Computed values

Sc₁₂SbAsSe₁₀ (space group No. 12); mBEEF (remark: doubtful: it includes the strain energy of another functional's geometry); energy of formation -1.59 eV/atom
La₆Sb₃As₂Te (space group No. 12), neutral As monovacancy, pure-element reservoirs, 36-atom supercell; r²SCAN+SOC (remark: doubtful: it includes the strain energy of another functional's geometry); defect formation energy 4.30 eV
Rb2SnZn2Te4 (space group C2/m), (010) surface, 4.4 Å film; HISS+SOC; ionization energy 4.81 eV
W₄BaO₁₂ (space group No. 229), Mo on the W site, site fraction 1/8; DFT-PBEsol; density of states within about 0.4 eV of the Fermi level 0.168 states/eV per atom